Within r2SCAN, Zr10RhSb5 (space group I422) is found to have a Drude plasma frequency of 2.04 eV, a root-mean-square Fermi velocity of 2.32 ×10⁵ m/s, a ρ0λ product of 30.9 ×10⁻¹⁶ Ω m², an ωp,min of 1.36 eV, a largest principal plasma frequency of 2.95 eV and a ρ × λ (best axis) of 16.4 ×10⁻¹⁶ Ω m².

Within r²SCAN+rVV10, Sn4BiSbTe2 (space group P2/m) is found to have a Drude plasma frequency of 6.57 eV, a root-mean-square Fermi velocity of 9.11 ×10⁵ m/s, a ρ0λ product of 11.2 ×10⁻¹⁶ Ω m², an ωp,min of 6.09 eV, a largest principal plasma frequency of 6.93 eV and a ρ × λ (best axis) of 10.6 ×10⁻¹⁶ Ω m².

Sc4Co2CuGa (space group R-3m) was studied in r2SCAN, where its Drude plasma frequency equals 3.72 eV, its root-mean-square Fermi velocity equals 4.44 ×10⁵ m/s, its ρ0λ product equals 17.0 ×10⁻¹⁶ Ω m², its ωp,min equals 3.42 eV, its largest principal plasma frequency equals 3.86 eV and its ρ × λ (best axis) equals 15.7 ×10⁻¹⁶ Ω m².

Ti3N2 (space group P-3m1) was studied in r2SCAN, where its Drude plasma frequency equals 3.52 eV, its root-mean-square Fermi velocity equals 2.85 ×10⁵ m/s, its ρ0λ product equals 12.0 ×10⁻¹⁶ Ω m², its ωp,min equals 3.51 eV, its largest principal plasma frequency equals 3.53 eV and its ρ × λ (best axis) equals 11.8 ×10⁻¹⁶ Ω m².

CrCoNi14 (space group Amm2) was studied in r2SCAN, where its Drude plasma frequency equals 3.49 eV, its root-mean-square Fermi velocity equals 2.10 ×10⁵ m/s, its ρ0λ product equals 10.2 ×10⁻¹⁶ Ω m², its ωp,min equals 2.78 eV, its largest principal plasma frequency equals 3.82 eV and its ρ × λ (best axis) equals 8.34 ×10⁻¹⁶ Ω m².

Y20Si12C (space group P2/m) was studied in r2SCAN, where its Drude plasma frequency equals 1.43 eV, its root-mean-square Fermi velocity equals 1.88 ×10⁵ m/s, its ρ0λ product equals 48.2 ×10⁻¹⁶ Ω m², its ωp,min equals 1.17 eV, its largest principal plasma frequency equals 1.77 eV and its ρ × λ (best axis) equals 29.3 ×10⁻¹⁶ Ω m².

V2CSb (space group P6_3/mmc) was studied in r2SCAN, where its Drude plasma frequency equals 3.45 eV, its root-mean-square Fermi velocity equals 3.89 ×10⁵ m/s, its ρ0λ product equals 16.8 ×10⁻¹⁶ Ω m², its ωp,min equals 3.16 eV, its largest principal plasma frequency equals 3.59 eV and its ρ × λ (best axis) equals 15.0 ×10⁻¹⁶ Ω m².

Zr8Rh (space group I4/mmm) was studied in r2SCAN, where its Drude plasma frequency equals 4.15 eV, its root-mean-square Fermi velocity equals 3.22 ×10⁵ m/s, its ρ0λ product equals 9.84 ×10⁻¹⁶ Ω m², its ωp,min equals 3.09 eV, its largest principal plasma frequency equals 5.70 eV and its ρ × λ (best axis) equals 5.41 ×10⁻¹⁶ Ω m².

Within r²SCAN+rVV10, SnTe2Se (space group Cmcm) is found to have a Drude plasma frequency of 3.66 eV, a root-mean-square Fermi velocity of 6.25 ×10⁵ m/s, a ρ0λ product of 25.7 ×10⁻¹⁶ Ω m², an ωp,min of 1.28 eV, a largest principal plasma frequency of 4.63 eV and a ρ × λ (best axis) of 16.7 ×10⁻¹⁶ Ω m².

Ti2Pd5Pt (space group Pbam) was studied in r2SCAN, where its Drude plasma frequency equals 2.50 eV, its root-mean-square Fermi velocity equals 3.52 ×10⁵ m/s, its ρ0λ product equals 34.0 ×10⁻¹⁶ Ω m², its ωp,min equals 2.42 eV, its largest principal plasma frequency equals 2.62 eV and its ρ × λ (best axis) equals 32.3 ×10⁻¹⁶ Ω m².

Within r2SCAN, V2Co2Pd (space group P4/mbm) is found to have a Drude plasma frequency of 2.34 eV, a root-mean-square Fermi velocity of 1.92 ×10⁵ m/s, a ρ0λ product of 21.3 ×10⁻¹⁶ Ω m², an ωp,min of 2.04 eV, a largest principal plasma frequency of 2.86 eV and a ρ × λ (best axis) of 15.7 ×10⁻¹⁶ Ω m².

Heusler Ni2NbAl was studied in r2SCAN, where its Drude plasma frequency equals 3.89 eV, its root-mean-square Fermi velocity equals 3.74 ×10⁵ m/s and its ρ0λ product equals 12.5 ×10⁻¹⁶ Ω m².

Within r2SCAN, ScTa4S8 (space group P63/mmc) is found to have a Drude plasma frequency of 2.08 eV, a root-mean-square Fermi velocity of 3.08 ×10⁵ m/s, a ρ0λ product of 36.8 ×10⁻¹⁶ Ω m², an ωp,min of 1.14 eV, a largest principal plasma frequency of 2.42 eV and a ρ × λ (best axis) of 28.3 ×10⁻¹⁶ Ω m².

Sr2AuIn5 (space group Cmcm) was studied in r2SCAN, where its Drude plasma frequency equals 3.25 eV, its root-mean-square Fermi velocity equals 5.55 ×10⁵ m/s, its ρ0λ product equals 27.9 ×10⁻¹⁶ Ω m², its ωp,min equals 2.74 eV, its largest principal plasma frequency equals 3.66 eV and its ρ × λ (best axis) equals 21.5 ×10⁻¹⁶ Ω m².

Within r2SCAN, Mg3Ag4Al (space group R-3m) is found to have a Drude plasma frequency of 7.70 eV, a root-mean-square Fermi velocity of 13.1 ×10⁵ m/s, a ρ0λ product of 11.2 ×10⁻¹⁶ Ω m², an ωp,min of 7.31 eV, a largest principal plasma frequency of 7.88 eV and a ρ × λ (best axis) of 10.5 ×10⁻¹⁶ Ω m².

Within r2SCAN, Ba2Al4Ge3Si (space group P-4m2) is found to have a Drude plasma frequency of 5.48 eV, a root-mean-square Fermi velocity of 8.67 ×10⁵ m/s, a ρ0λ product of 15.9 ×10⁻¹⁶ Ω m², an ωp,min of 1.53 eV, a largest principal plasma frequency of 6.63 eV and a ρ × λ (best axis) of 11.2 ×10⁻¹⁶ Ω m².

Li2HgZnF8 (space group C2/m) was studied in r2SCAN, where its Drude plasma frequency equals 1.62 eV, its root-mean-square Fermi velocity equals 2.20 ×10⁵ m/s, its ρ0λ product equals 42.1 ×10⁻¹⁶ Ω m², its ωp,min equals 0.20 eV, its largest principal plasma frequency equals 2.76 eV and its ρ × λ (best axis) equals 14.6 ×10⁻¹⁶ Ω m².

Within r2SCAN, ScNiPt2 (space group I4/mmm) is found to have a Drude plasma frequency of 4.44 eV, a root-mean-square Fermi velocity of 4.17 ×10⁵ m/s, a ρ0λ product of 12.2 ×10⁻¹⁶ Ω m², an ωp,min of 4.09 eV, a largest principal plasma frequency of 4.61 eV and a ρ × λ (best axis) of 11.2 ×10⁻¹⁶ Ω m².

Within r2SCAN, Pd5Se2 (space group C2/c) is found to have a Drude plasma frequency of 2.68 eV, a root-mean-square Fermi velocity of 2.95 ×10⁵ m/s, a ρ0λ product of 21.6 ×10⁻¹⁶ Ω m², an ωp,min of 2.53 eV, a largest principal plasma frequency of 2.88 eV and a ρ × λ (best axis) of 18.7 ×10⁻¹⁶ Ω m².

Within r2SCAN, TiIrCuZn (space group F-43m) is found to have a Drude plasma frequency of 4.75 eV, a root-mean-square Fermi velocity of 4.49 ×10⁵ m/s and a ρ0λ product of 10.1 ×10⁻¹⁶ Ω m².

SrAg3Ge (space group P4/nmm) was studied in r2SCAN, where its Drude plasma frequency equals 4.11 eV, its root-mean-square Fermi velocity equals 5.75 ×10⁵ m/s, its ρ0λ product equals 18.6 ×10⁻¹⁶ Ω m², its ωp,min equals 3.39 eV, its largest principal plasma frequency equals 5.25 eV and its ρ × λ (best axis) equals 12.0 ×10⁻¹⁶ Ω m².

La2MgIr3As4 (space group P-4m2) was studied in r2SCAN, where its Drude plasma frequency equals 3.93 eV, its root-mean-square Fermi velocity equals 5.90 ×10⁵ m/s, its ρ0λ product equals 19.5 ×10⁻¹⁶ Ω m², its ωp,min equals 3.05 eV, its largest principal plasma frequency equals 4.31 eV and its ρ × λ (best axis) equals 16.7 ×10⁻¹⁶ Ω m².

YThPd2 (space group Amm2) was studied in r2SCAN, where its Drude plasma frequency equals 3.96 eV, its root-mean-square Fermi velocity equals 3.98 ×10⁵ m/s, its ρ0λ product equals 13.6 ×10⁻¹⁶ Ω m², its ωp,min equals 3.47 eV, its largest principal plasma frequency equals 4.53 eV and its ρ × λ (best axis) equals 10.6 ×10⁻¹⁶ Ω m².

Within r2SCAN, Nd5Co21B4 (space group P6/mmm) is found to have a Drude plasma frequency of 2.50 eV, a root-mean-square Fermi velocity of 2.08 ×10⁵ m/s, a ρ0λ product of 22.3 ×10⁻¹⁶ Ω m², an ωp,min of 2.29 eV, a largest principal plasma frequency of 2.86 eV and a ρ × λ (best axis) of 20.8 ×10⁻¹⁶ Ω m².